DFT results

N-doped m-ZrO$_{2}$ (P21/c), 3.12% of anion sites substituted, with 1.56% compensating O vacancies, Zr$_{32}$O$_{61}$N$_{2}$ cell, energetically most favorable orientation of this phase when held to the polar phase's (001) plane at -2% equibiaxial strain / PBEsol (remark: not checked against measurements) / mean static k value at fixed strain: 19.6 / static κ normal to the film at fixed strain, long axis out-of-plane, 2-fold axis in-plane: 16.9 / mean high-frequency relative permittivity: 5.43 / lowest principal static dielectric constant at constant strain: 16.7 / intermediate principal clamped static permittivity ε^S: 20.7 / highest principal static relative permittivity at constant strain: 21.3
fluorinated m-HfO$_{2}$($\bar{1}$11) with 18.3 F/nm², reaction Hf* + F* + NH3(g) → Hf(NH2)* + HF(g) at a top Hf atom (originally bonded to already come out onto the surface, 6.3 Å from its site, and has 6 F), reconstructed surface, 1.31 nm² cell / rev-vdW-DF2//r2SCAN+rVV10 (remark: not checked against measurements; the surface has many rebuilt forms, and lower ones may exist; the surface is metastable, as it has a lower form) / reaction energy ΔE for taking up the ligand: 0.85 eV
CH$_{3}$-covered Si/Ti-terminated Ti$_{5}$Si$_{3}$(0001), lateral cell area: 1.44 nm² / RPBE//rev-vdW-DF2 (remark: not checked against measurements; its magnetic state may differ from rev-vdW-DF2's; the program warned about an electronic state) / average adsorption energy per adsorbate at a coverage of 0.7 nm⁻² (negative if bound): -2.50 eV / average adsorption energy per adsorbate at a coverage of 5.6 nm⁻² (negative if bound): -1.68 eV
the reaction SiI4* → SiI3* + I* on Ni/Si-terminated NiSi(111) / RPBE//rev-vdW-DF2 (remark: the saddle is mainly another motion than the bond's breaking; the reactant is unbound in this method, so this means little) / activation energy from the adsorbed reactant: 0.07 eV
dissociation of adsorbed RuO into adsorbed Ru and O on Ru(10$\bar{1}$1) / harmonic transition-state theory on RPBE//rev-vdW-DF2 / log10 of the forward rate coefficient in s⁻¹ at 200 °C: 10.4 / log10 of the forward rate coefficient in s⁻¹ at 300 °C: 10.9 / log10 of the forward rate coefficient in s⁻¹ at 400 °C: 11.2 / log₁₀(k_−1/s⁻¹), reverse step, per site with θ = 1 for each reacting adsorbate, T = 300 °C: 8.0
anatase TiO2 with 1 N for O and 1 F for O in 8 formula units, lowest arrangement found, stress-free, space group Cmm2, the ideal anatase cell's axes a ≤ b / LDA (remark: not checked against measurements; includes local shifts around the defects) / mean polar displacement Δ_Ti along a: 0.000 angstrom / average polar displacement of Ti along b: 0.000 angstrom / site-averaged Ti polar displacement δ$_{c}$: 0.021 angstrom / ionic polarization calculated from formal charges: 3.8 μC/cm²
an isolated pair of neutral Ar and Nb atoms, lowest electronic state found, relative to the separate atoms / scalar-relativistic r2SCAN (remark: not checked against measurements) / interatomic potential at 1.2 Å: 57.75 eV / interatomic potential at 1.3 Å: 39.45 eV / interatomic potential at 1.4 Å: 27.12 eV / interatomic potential at 1.5 Å: 18.58 eV / interatomic potential at 1.6 Å: 12.62 eV / interatomic potential at 1.8 Å: 5.563 eV
transition state for gas-phase ligand exchange between NbI$_{5}$ and SiH$_{2}$Cl$_{2}$ to give NbClI$_{4}$ and SiH$_{2}$ClI, on the singlet potential energy surface / ωB97X-D3(BJ) / magnitude of ν$_{imag}$: 130 cm⁻¹ / overall charge on the first reactant's atoms by Hirshfeld (stockholder) partitioning: 0.11 e
zinc-blende InP (space group F-43m), La on In's site, neutral, 1e20 defects/cm³ / HSE06 (partly with r2SCAN force constants) + T-matrix and Boltzmann transport (remark: the same calculation in r2SCAN missed its lab check; from a small supercell, whose images affect the defect strongly) / κ$_{lat}$ at room temperature with the defects modeled as pure mass disorder: 60.5 W/m·K / phonon thermal conductivity at room temperature with defect-induced force-constant changes but no mass difference: 24.2 W/m·K
gaseous MnOF2, name: difluorooxomanganese / binary-encounter-Bethe (BEB) theory on Hartree-Fock orbitals with an ωB97M-V threshold (remark: not checked against measurements; its ionization threshold is unsure; Hartree-Fock's electronic state may differ from DFT's) / maximum total ionisation cross section by electron impact: 5.69 Å² / electron energy at which the ionization cross section peaks: 124 eV
the aqueous cleavage of the Si-Si bond of SiH(OSiH3)2-SiH3 (a cluster model of silicon's native oxide) by HF, 3 further explicit waters, etchant at 1 mol/L, associative path / ωB97M-V/SMD//B3LYP-D4 (remark: this method missed its lab check; the change with temperature is unreliable) / ΔG‡(80 °C, largest rise from reactants or any earlier minimum): 99.9 kJ/mol / log10 of the pseudo-first-order Eyring rate constant per bond in s⁻¹ at 80 °C and 1 mol/L etchant: -1.9
o-ZrO$_{2}$ (Pca2₁, polar), (111) thin film under -2% epitaxial strain, equal biaxial, single-domain, Cartesian 1 along the longest lattice vector, 3 along +P with fluorite as the zero of polarization / PBEsol (remark: not checked against measurements) / stiffness matrix element C11: 413 GPa / stiffness matrix element C22: 388 GPa / stiffness matrix element C33: 361 GPa / stiffness matrix element C23: 132 GPa / stiffness matrix element C13: 134 GPa / stiffness matrix element C12: 176 GPa
aqueous reaction H2O + H16Si10 (SMILES [SiH2]1[SiH]2[SiH2][SiH]3[SiH2][SiH]1[SiH2][SiH]([SiH2]2)[SiH2]3) → H18OSi10 (SMILES O[SiH]1[SiH2][SiH]2[SiH2][SiH]([SiH3])[SiH2][SiH]([SiH2]1)[SiH2]2), pure water as a continuum only, non-dissociated solutes at 1 mol/L / PBE0-D3(BJ)/SMD//B3LYP-D4 (remark: checked against only a few measurements) / ΔG of reaction (25 °C): -3.4 kJ/mol
the reaction CH3CCHCCH3* → CH3CCHCCH2* + H* on Al-terminated θ-CuAl2(001) / optB88-vdW//rev-vdW-DF2 (remark: not checked against measurements) / reaction energy at infinite separation of the adsorbed species: 0.07 eV
two-dimensional NbOCl$_{2}$ monolayer with the NbOI$_{2}$-type lattice, at -2% strain along the halogen-bridged axis with the other axis held, in a form with the cell's two metals shifted opposite ways, on the polar form's lattice / PBEsol (remark: not checked against measurements) / energy change on going from the polar form to this one: 11.49 meV per 8-atom cell
diamond cubic Si (space group Fd-3m), interstitial H next to interstitial O, charge 0, spin 1/2, about Cs symmetry, nucleus: Si with 1 H at 1.56 Å, 1 O at 1.62 Å and 2 Si at 2.30 Å, 3.02 Å from the atom with the most spin / PBEsol on HSE06 geometries (remark: this charge is never the stable one; probably depends on the cell's size; the isotropic part lacks core polarization) / isotropic HFCC of ²⁹Si: -71.1 MHz / anisotropic part b of the silicon-29 hyperfine interaction (where A∥ = a + 2b): -8.66 MHz